Computed values

amorphous Al2O3 with a surface OH density of 7.2 nm⁻², Al atom (bonded to 3 N, and to O of the surface) of intact adsorbed Al(NMe2)3, coverage 0.90 per nm²
functional: PBEsol ΔSCF on r2SCAN+rVV10 geometries
remark: its lab check passed, but had no case like this; one small patch, and a learned potential made the glass; the surface is metastable, as it has a lower form; its calibration, in a metal, may not carry over; at best metastable, as a reacted form is lower; a bond of the surface opens
Al 2p3/2 binding energy (referenced to the vacuum level of the adsorbate-free surface, calibrated to one measured line): 78.66 eV

bare AlN(10-10), surface Al atom (bonded to 3 N, and to O of the adsorbate; 0.1 Å below the adsorbate-free surface's top heavy atom) beside intact adsorbed H2O2, coverage 1.08 per nm²
functional: r2SCAN ΔSCF on r2SCAN+rVV10 geometries
remark: its lab check passed, but had no case like this; its calibration, in a metal, may not carry over; at best metastable, as a reacted form is lower
Al 2p3/2 binding energy (referenced to the vacuum level of the adsorbate-free surface, calibrated to one measured line): 78.09 eV

bare Al(111), surface Al atom (bonded to H and 6 Al; 0.4 Å above the adsorbate-free surface's top heavy atom) beside reacted HCl (split into Cl (on Al) and H (on Al)), coverage 0.91 per nm²
functional: PBEsol ΔSCF on r2SCAN+rVV10 geometries
remark: its lab check passed, but had no case like this; other products may be lower
BE(Al 2p3/2) relative to the Fermi edge with single-line experimental calibration: 72.46 eV
Al 2p3/2 binding energy shift relative to the substrate peak: -0.18 eV

bare NiAl(110), surface Al atom (bonded to 6 Ni and 4 Al, and to I of the adsorbate; 0.1 Å above the adsorbate-free surface's top heavy atom; one of 2 alike) beside intact adsorbed TiI4, coverage 1.08 per nm²
functional: PBEsol ΔSCF on r2SCAN+rVV10 geometries
remark: its lab check passed, but had no case like this; its calibration, in a metal, may not carry over; at best metastable, as a reacted form is lower
BE(Al 2p3/2) relative to the Fermi edge with single-line experimental calibration: 72.75 eV